tetragonal ZrCuGa2 [P4/nmm, #129]; PBEsol; bulk modulus 113 GPa